DFT results

α-Co2Si(100)/cubic aluminum phosphide (110) stack | r²SCAN+rVV10 with HSE06 band edges (remark: this method failed a lab check: a barrier's change between two metals on one substrate) | φBn: 0.902 eV | φBp: 1.36 eV
half-Heusler yttrium platinum antimonide (110)/trigonal hafnium disulfide (0001) junction | r²SCAN+rVV10 with HSE06 band edges | valence band lineup (YPtSb measured from HfS2): 1.79 eV | conduction band lineup (YPtSb measured from HfS2): 0.587 eV
α-Tl(0001)/cubic scandium monosulfide (100) interface | r²SCAN+rVV10 | work of separation: 0.731 J/m² | shortest nearest-neighbour distance across the interface: 3.14 Å | ΔΦ (Tl relative to ScS): 0.837 eV
R-3m KLuS2(0001) on I-42d CuAlSe2(101), fit 2 | r²SCAN+rVV10 with HSE06 band edges | valence band lineup (KLuS2 measured from CuAlSe2): 1.59 eV | conduction band lineup (KLuS2 measured from CuAlSe2): 2.57 eV